Computed values

Ba₂Br₃I₃Pb [No. 189] was studied in PET-OMat-S+D3(BJ) (machine-learned potential), where its formation energy equals -1.92 eV atom⁻¹.
Within WC, FeMn₄Ni₄Pt [No. 83] is found to have a net magnetic moment μ of 2.08 μ_B/atom.
Within DFT (PBEsol), carbon incorporated on the boron sublattice (C_B) (site 6 of 8) in B₈Co₃Fe₅ [No. 25] (6.25% C doping) is found to have a unit-cell parameter a of 2.814 angstrom, a lattice parameter b of 3.001 angstrom, a c lattice constant of 14.44 angstrom, a mean distance between the dopant and its 2 nearest neighbours of 1.837 angstrom and a lattice volume change on a per-atom basis of -0.483 %.
Within r2SCAN meta-GGA, the (110) surface of Au₂Sn [No. 139] (13.1 Å thick) (remark: doubtful) is found to have an electronic density of states near the Fermi level (within about 0.2 eV) of 0.366 states/eV per atom.
Within r²SCAN+SOC, a neutral native hafnium interstitial (Hfᵢ) in Hf₄N₂Si [No. 63] (42 atoms/cell) is found to have an electronic density of states near the Fermi level (within about 0.4 eV) of 0.346 states/eV per atom.
Ti2Ag3 [I4/mmm] was studied in HSE06 hybrid DFT, where its net magnetic moment μ equals 0.48 μ_B/atom.
Within r²SCAN+D3(BJ)-ATM, the neutral nitrogen vacancy (V_N) (site 4 of 4) in ordered Sc₀.₁₂₅In₀.₇₅Ga₀.₁₂₅N [No. 12] (relative to the pure elements, supercell of 32 atoms) (remark: doubtful: it includes the strain energy of another functional's geometry) is found to have a formation energy of 2.07 eV.
Within BEEF-vdW, silver incorporated on the platinum sublattice (Ag_Pt) (next to 4 Mg and 8 Pt) in MgPt₃ [No. 65] (4.17% Ag doping) is found to have an electronic density of states near the Fermi level (within about 0.4 eV) of 0.649 states/eV per atom.
Within HSE06 hybrid DFT, As substituting for S (site 1 of 3) in MgZn5S3Te3 [P3m1] (1 in 9) is found to have a substitutional energy of 2.18 eV.
Within HISS, the (10-10) surface of Br₃CsMg [No. 194] (6.5 Å thick) is found to have an electron affinity χ of 1.12 eV.
Aluminum incorporated on the tin sublattice (Al_Sn) in a sheet of At₂Sn (1 out of 12) was studied in SOGGA, where its net μ_spin per cell equals 1 μ_B and its largest local spin magnetic moment μ_spin equals 0.204 μ_B.
Within DFT (PBEsol), a neutral C-on-As antisite in Hf4InC2As [P-6m2] (32-atom cell, from the pure elements) is found to have a formation energy of 3.12 eV.
Within MACE-MPA-0 (machine-learned potential), the (101) surface of Hf4Ru5Sn [P4/mmm] (9.5 Å film) is found to have a surface energy σ of 2.45 J/m2.
ordered Sr₀.₇₅Ca₀.₂₅O [No. 65] was studied in r²SCAN+rVV10, where its calculated width of the largest electronic gap close to E_F equals 3.732 eV and its calculated HOMO-LUMO energy gap ΔE_HL equals 3.732 eV.
Within r²SCAN+SOC, a neutral In vacancy (site 6 of 6) in In9Ga2Sn [Pmmm] (24-atom cell) is found to have an electronic density of states near the Fermi level (within about 0.4 eV) of 0.438 states/eV per atom.
The neutral cobalt vacancy (V_Co) (site 1 of 2) in Co₆IrPt [No. 187] (24 atoms/cell) was studied in r2SCAN meta-GGA, where its avg. 1NN radial relaxation around the defect (+ outward, − inward) equals -0.015 angstrom and its largest atomic shift in the host crystal equals 0.127 angstrom.
Within r2SCAN meta-GGA, palladium incorporated on the vanadium sublattice (Pd_V) in orthorhombic InO₄V (1 out of 6) is found to have a net μ_spin per cell of 1 μ_B and a largest local spin magnetic moment μ_spin of 0.353 μ_B.
Hf substituting for Hg in cinnabar-type HgSe [P3221] (1 in 12) was studied in DFT (PBEsol), where its mean distance between the dopant and its 2 nearest neighbours equals 2.584 angstrom and its lattice volume change on a per-atom basis equals 5.580 %.
Within r2SCAN meta-GGA, the (10-10) surface of Ba₂InPt₄Sn [No. 164] (12.0 Å thick) is found to have a surface energy σ of 1.19 J/m2.
Within DFT-LDA, Ag₃Ba₄LiPd₄Zn₄ [No. 160] (remark: doubtful: it includes the strain energy of another functional's geometry) is found to have a mixing energy relative to BaPdAgZn and BaPdLiZn in the R3m structure of -6.562 meV/atom.
The neutral selenium vacancy (V_Se) (4-fold site) in Cr₃Se₈ [No. 148] (33-atom supercell, Se-rich conditions) was studied in r2SCAN meta-GGA (remark: doubtful: it includes the strain energy of another functional's geometry), where its formation energy equals 1.81 eV.
Within HSE06 hybrid DFT, the (010) surface of Br₂O₂Pb₄S [No. 12] (4.1 Å thick) is found to have an electron affinity χ of 2.53 eV.
Within PET-OMat-S (machine-learned potential), the neutral titanium vacancy (V_Ti) in C₆Hf₃NbTi₂ [No. 12] (relative to the pure elements, supercell of 24 atoms) is found to have a formation energy of 8.27 eV.
Within HSE06 hybrid DFT, Be₂Se₃Zn [No. 9] is found to have a unit-cell parameter a of 6.511 angstrom, a lattice parameter b of 11.32 angstrom, a c lattice constant of 6.496 angstrom, a density of 4.701 g/cm³, an average nearest-neighbor distance ⟨d_NN⟩ of 2.260 angstrom and a conventional unit cell angle β of 109.0 °.